First-principles data

[PBE0-D3(BJ)//ωB97X-D3(BJ)] dissociative electron attachment to gas-phase InH3(C2H4) yielding InH2(C2H4)⁻ + H (remark: not checked against measurements): 0 K thermochemical threshold energy = 1.80 eV
[r2SCAN-D4//ωB97X-D3(BJ)] gas-phase electron-impact dissociative ionization CrOF + e⁻ → F⁺ + CrO + 2e⁻ (remark: not checked against measurements): 0 K thermochemical threshold energy = 23.20 eV
[r2SCAN-D4//ωB97X-D3(BJ)] gas-phase dissociative ionization e⁻ + SiMe3(OEt) → SiMe3⁺ + OEt + 2 e⁻ (remark: not checked against measurements; a structure keeps a stray imaginary mode): 0 K thermochemical threshold energy = 10.98 eV
[B2GP-PLYP-D3(BJ)//ωB97X-D3(BJ)] the gas-phase dissociative ionization e⁻ + PMe2(OSiMe3) → PMe2⁺ + OSiMe3 + 2 e⁻ (remark: not checked against measurements): 0 K thermochemical threshold energy = 12.23 eV